crystal	case	theory	remark	result
gaseous Se(NEtMe)2	name: bis(ethylmethylamido)selenium	G0W0@ωB97X-D3(BJ)//ωB97X-D3(BJ)	-	ionization energy of occupied level 13, counted from the highest, degenerate levels grouped 15.1 eV; ionization energy of occupied level 14, counted from the highest, degenerate levels grouped 15.7 eV; ionization energy of occupied level 15, counted from the highest, degenerate levels grouped 16.1 eV; ionization energy of occupied level 16, counted from the highest, degenerate levels grouped 18.5 eV; ionization energy of occupied level 17, counted from the highest, degenerate levels grouped 19.6 eV
gaseous MoCp2Cl2	name: dichlorobis(cyclopentadienyl)molybdenum	G0W0@ωB97X-D3(BJ)//ωB97X-D3(BJ)	not checked against measurements	ionization energy of occupied level 13, counted from the highest, degenerate levels grouped 14.0 eV; ionization energy of occupied level 14, counted from the highest, degenerate levels grouped 14.6 eV; ionization energy of occupied level 15, counted from the highest, degenerate levels grouped 14.7 eV; ionization energy of occupied level 16, counted from the highest, degenerate levels grouped 18.3 eV; ionization energy of occupied level 17, counted from the highest, degenerate levels grouped 18.6 eV; ionization energy of occupied level 18, counted from the highest, degenerate levels grouped 19.1 eV
gaseous HfCpCl3	name: trichloro(cyclopentadienyl)hafnium	G0W0@ωB97X-D3(BJ)//ωB97X-D3(BJ)	not checked against measurements	ionization energy of occupied level 13, counted from the highest, degenerate levels grouped 28.1 eV
gaseous YCl3(py)	name: trichloro(pyridine)yttrium	G0W0@ωB97X-D3(BJ)//ωB97X-D3(BJ)	not checked against measurements	ionization energy of occupied level 13, counted from the highest, degenerate levels grouped 17.5 eV; ionization energy of occupied level 14, counted from the highest, degenerate levels grouped 17.7 eV; ionization energy of occupied level 15, counted from the highest, degenerate levels grouped 19.2 eV; ionization energy of occupied level 16, counted from the highest, degenerate levels grouped 22.0 eV; ionization energy of occupied level 17, counted from the highest, degenerate levels grouped 23.3 eV; ionization energy of occupied level 18, counted from the highest, degenerate levels grouped 25.7 eV
gaseous InMe(OMe)	name: methoxo(methyl)indium	G0W0@ωB97X-D3(BJ)//ωB97X-D3(BJ)	not checked against measurements	ionization energy of occupied level 13, counted from the highest, degenerate levels grouped 21.1 eV; ionization energy of occupied level 14, counted from the highest, degenerate levels grouped 21.9 eV; ionization energy of occupied level 15, counted from the highest, degenerate levels grouped 24.2 eV; ionization energy of occupied level 16, counted from the highest, degenerate levels grouped 24.5 eV; ionization energy of occupied level 17, counted from the highest, degenerate levels grouped 29.3 eV
gaseous TiCp2Me	name: bis(cyclopentadienyl)(methyl)titanium	G0W0@ωB97X-D3(BJ)//ωB97X-D3(BJ)	not checked against measurements	ionization energy of occupied level 13, counted from the highest, degenerate levels grouped 18.0 eV; ionization energy of occupied level 14, counted from the highest, degenerate levels grouped 20.5 eV; ionization energy of occupied level 15, counted from the highest, degenerate levels grouped 22.5 eV; ionization energy of occupied level 16, counted from the highest, degenerate levels grouped 26.9 eV
gaseous Ge(OH)(dmap)	name: (1-dimethylamino-2-propoxo)(hydroxo)germanium	G0W0@ωB97X-D3(BJ)//ωB97X-D3(BJ)	-	ionization energy of occupied level 13, counted from the highest, degenerate levels grouped 16.0 eV; ionization energy of occupied level 14, counted from the highest, degenerate levels grouped 16.7 eV; ionization energy of occupied level 15, counted from the highest, degenerate levels grouped 17.8 eV; ionization energy of occupied level 16, counted from the highest, degenerate levels grouped 19.1 eV
gaseous RhCl2	name: rhodium dichloride	G0W0@ωB97X-D3(BJ)//ωB97X-D3(BJ)	not checked against measurements	ionization energy of occupied level 13, counted from the highest, degenerate levels grouped 24.7 eV; ionization energy of occupied level 14, counted from the highest, degenerate levels grouped 25.3 eV
gaseous W(CO)4(PMe3)	name: tetracarbonyl(trimethylphosphine)tungsten	G0W0@ωB97X-D3(BJ)//ωB97X-D3(BJ)	not checked against measurements	ionization energy of occupied level 13, counted from the highest, degenerate levels grouped 15.2 eV; ionization energy of occupied level 14, counted from the highest, degenerate levels grouped 15.4 eV; ionization energy of occupied level 15, counted from the highest, degenerate levels grouped 15.4 eV; ionization energy of occupied level 16, counted from the highest, degenerate levels grouped 16.0 eV; ionization energy of occupied level 17, counted from the highest, degenerate levels grouped 17.5 eV; ionization energy of occupied level 18, counted from the highest, degenerate levels grouped 18.0 eV
gaseous Ir(acac)2	name: bis(acetylacetonato)iridium	G0W0@ωB97X-D3(BJ)//ωB97X-D3(BJ)	not checked against measurements	ionization energy of occupied level 13, counted from the highest, degenerate levels grouped 12.9 eV; ionization energy of occupied level 14, counted from the highest, degenerate levels grouped 13.1 eV; ionization energy of occupied level 15, counted from the highest, degenerate levels grouped 13.3 eV; ionization energy of occupied level 16, counted from the highest, degenerate levels grouped 13.6 eV; ionization energy of occupied level 17, counted from the highest, degenerate levels grouped 13.8 eV; ionization energy of occupied level 18, counted from the highest, degenerate levels grouped 14.3 eV
gaseous TaCl4(NMe2)	name: tetrachloro(dimethylamido)tantalum	G0W0@ωB97X-D3(BJ)//ωB97X-D3(BJ)	not checked against measurements	ionization energy of occupied level 13, counted from the highest, degenerate levels grouped 16.7 eV; ionization energy of occupied level 14, counted from the highest, degenerate levels grouped 17.1 eV; ionization energy of occupied level 15, counted from the highest, degenerate levels grouped 21.3 eV; ionization energy of occupied level 16, counted from the highest, degenerate levels grouped 24.1 eV; ionization energy of occupied level 17, counted from the highest, degenerate levels grouped 24.3 eV; ionization energy of occupied level 18, counted from the highest, degenerate levels grouped 25.1 eV
gaseous MoCl4Br	name: bromotetrachloromolybdenum	G0W0@ωB97X-D3(BJ)//ωB97X-D3(BJ)	not checked against measurements	ionization energy of occupied level 13, counted from the highest, degenerate levels grouped 14.2 eV; ionization energy of occupied level 14, counted from the highest, degenerate levels grouped 14.3 eV; ionization energy of occupied level 15, counted from the highest, degenerate levels grouped 14.4 eV; ionization energy of occupied level 16, counted from the highest, degenerate levels grouped 14.9 eV; ionization energy of occupied level 17, counted from the highest, degenerate levels grouped 24.5 eV; ionization energy of occupied level 18, counted from the highest, degenerate levels grouped 24.7 eV
gaseous Zr(OiPr)3	name: triisopropoxozirconium	G0W0@ωB97X-D3(BJ)//ωB97X-D3(BJ)	not checked against measurements	ionization energy of occupied level 13, counted from the highest, degenerate levels grouped 22.4 eV; ionization energy of occupied level 14, counted from the highest, degenerate levels grouped 24.1 eV; ionization energy of occupied level 15, counted from the highest, degenerate levels grouped 29.6 eV; ionization energy of occupied level 16, counted from the highest, degenerate levels grouped 35.4 eV; ionization energy of occupied level 17, counted from the highest, degenerate levels grouped 36.5 eV
gaseous WClBr3	name: tribromochlorotungsten	G0W0@ωB97X-D3(BJ)//ωB97X-D3(BJ)	not checked against measurements	ionization energy of occupied level 13, counted from the highest, degenerate levels grouped 25.2 eV
gaseous ZrCpF	name: (cyclopentadienyl)fluorozirconium	G0W0@ωB97X-D3(BJ)//ωB97X-D3(BJ)	not checked against measurements	ionization energy of occupied level 13, counted from the highest, degenerate levels grouped 33.2 eV; ionization energy of occupied level 14, counted from the highest, degenerate levels grouped 35.6 eV; ionization energy of occupied level 15, counted from the highest, degenerate levels grouped 36.8 eV; ionization energy of occupied level 16, counted from the highest, degenerate levels grouped 37.1 eV
gaseous SiMe2(OSiH3)	name: dimethyl(siloxo)silicon	G0W0@ωB97X-D3(BJ)//ωB97X-D3(BJ)	not checked against measurements	ionization energy of occupied level 13, counted from the highest, degenerate levels grouped 16.3 eV; ionization energy of occupied level 14, counted from the highest, degenerate levels grouped 19.0 eV; ionization energy of occupied level 15, counted from the highest, degenerate levels grouped 22.3 eV; ionization energy of occupied level 16, counted from the highest, degenerate levels grouped 22.9 eV; ionization energy of occupied level 17, counted from the highest, degenerate levels grouped 30.6 eV